Relaxed structures from a DFT study of the aqueous cleavage of the In-As bond of In(OH)2(H2O)-AsH2 (a cluster model of InAs) by OH⁻; 4 further explicit waters, hydrolysis

They can include metastable forms and fragments. Learned potentials proposed many of the starting structures.

The reactants' complex (1 As, 15 H, 1 In and 8 O atoms, charge -1, singlet), relaxed in B3LYP-D4 in a continuum of water:
25
pbc="F F F"
O 1.742 1.285 1.144
In 0.971 1.413 -0.821
O -1.103 1.437 -0.365
O -2.201 -2.268 0.428
As 1.845 3.213 -2.488
O 1.182 -0.623 -1.381
O 0.56 -2.537 0.271
O 0.809 -0.82 2.478
O -2.42 -0.478 -1.785
O -1.774 0.079 1.874
H 2.703 1.402 1.135
H -1.461 2.334 -0.44
H -1.252 -2.51 0.336
H -2.165 -1.467 1.004
H 3.249 3.169 -1.887
H 1.414 4.352 -1.566
H 0.772 -0.771 -2.246
H 1.106 -3.311 0.07
H 0.818 -1.824 -0.404
H 1.223 -0.042 2.004
H 0.785 -1.525 1.795
H -1.954 0.269 -1.327
H -2.405 -1.19 -1.11
H -0.894 -0.22 2.203
H -1.55 0.633 1.077

The products' complex (1 As, 15 H, 1 In and 8 O atoms, charge -1, singlet), relaxed in B3LYP-D4 in a continuum of water:
25
pbc="F F F"
O 1.045 -1.195 -1.371
In -0.065 0.564 -1.332
O -0.237 1.252 0.642
O 0.544 2.076 -2.606
As 3.845 1.299 -0.346
O -0.162 -2.689 0.547
O 0.778 -0.686 2.317
O -2.507 0.662 1.918
O -2.712 -1.571 0.221
O -1.916 -0.164 -1.947
H 1.957 -0.981 -1.117
H 0.129 2.146 0.721
H 1.421 2.372 -2.319
H -2.246 0.431 2.822
H 3.241 0.128 0.421
H 3.548 0.673 -1.704
H 0.317 -2.205 -0.178
H 0.479 -1.469 1.803
H 0.477 0.069 1.755
H 2.538 2.085 -0.33
H -2.485 -1.08 -0.615
H -2.713 -0.86 0.901
H -1.09 -2.365 0.466
H -1.66 0.942 1.47
H -2.525 0.567 -2.136

An intermediate (1 As, 15 H, 1 In and 8 O atoms, charge -1, singlet), relaxed in B3LYP-D4 in a continuum of water:
25
pbc="F F F"
O 1.894 0.08 -1.457
In 0.241 1.02 -0.465
O -1.1 -0.467 -1.144
O 0.258 2.876 -1.421
As -2.087 2.11 0.978
O 2.116 -2.309 -0.176
O 0.365 -1.102 -3.383
O -0.432 -0.863 2.883
O -0.609 -2.474 0.596
O 1.015 0.861 1.487
H 2.673 0.655 -1.456
H -2.012 -0.148 -1.062
H 0.968 2.87 -2.082
H 0.14 -1.229 3.574
H -1.947 3.293 1.913
H -2.841 1.206 1.928
H 2.095 -1.434 -0.646
H -0.363 -0.975 -2.731
H 1.107 -0.687 -2.881
H -3.288 2.618 0.21
H -0.578 -1.993 1.454
H -0.854 -1.766 -0.06
H 1.188 -2.434 0.122
H 0.141 -0.196 2.393
H 1.908 0.488 1.424

An intermediate (1 As, 15 H, 1 In and 8 O atoms, charge -1, singlet), relaxed in B3LYP-D4 in a continuum of water:
25
pbc="F F F"
O 1.814 0.212 -0.998
In 0.65 1.089 0.489
O -0.552 2.052 -1.251
O -1.177 0.217 1.045
As 1.245 -3.018 0.782
O 1.183 2.875 1.366
O -1.596 -1.758 -0.76
O 1.679 -0.107 2.151
O -2.929 1.989 0.109
O -0.222 -0.261 -2.71
H 2.193 -0.609 -0.642
H -1.481 2.153 -0.923
H 0.626 -0.192 -2.193
H -1.141 -0.126 1.95
H 2.27 -2.852 -0.346
H 2.08 -4.109 1.463
H 0.934 3.606 0.781
H -0.948 -2.437 -0.484
H -1.483 -1.047 -0.071
H 2.621 0.115 2.242
H 1.658 -1.08 1.833
H -2.408 1.274 0.571
H -3.656 1.529 -0.337
H -0.589 1.329 -1.928
H -0.773 -0.842 -2.136

An intermediate (1 As, 15 H, 1 In and 8 O atoms, charge -1, singlet), relaxed in B3LYP-D4 in a continuum of water:
25
pbc="F F F"
O -2.09 -1.43 -0.142
In -0.293 -0.613 -0.94
O -1.055 0.729 -2.412
O -0.567 1.041 0.661
As 2.763 1.277 1.923
O 0.435 -2.189 -2.129
O 1.706 0.557 -1.169
O -1.292 -2.303 2.201
O -1.231 2.985 -1.093
O 0.899 -1.541 0.813
H -1.714 -1.985 1.34
H -1.928 0.424 -2.7
H -0.769 1.882 0.17
H 0.295 1.193 1.113
H 2.617 0.028 2.801
H 1.578 1.963 2.615
H 0.184 -2.02 -3.049
H 2.066 0.767 -0.252
H 2.383 0.003 -1.592
H -2.376 -2.171 -0.697
H -1.59 -1.678 2.88
H -0.496 3.556 -1.363
H 1.432 -0.829 1.239
H 0.227 -1.827 1.488
H -1.186 2.181 -1.705
